Simulation summary

Within optB88-vdW//r2SCAN+rVV10, the reaction O-H* + HfCl4 → O-HfCl3* + HCl at a full inhibitor layer of trimethoxy(propyl)silane (bound by Si(nPr)(OMe)3 + H* → SiC5H13O2* + CH4O; 2.8 per nm²) on amorphous SiO2 with 4.1 OH per nm² (1.45 nm² cell) (remark: not checked against measurements; an unconfirmed saddle; one patch of a glass that a learned potential made; the slab has a lower form) is found to have a transition-state energy (relative to the separated reactants) of 0.13 eV, an activation barrier (from the adsorbed state) of 1.14 eV and a shift of the transition-state energy by the inhibitor (inhibited less uninhibited surface, each at its best site) of 0.83 eV.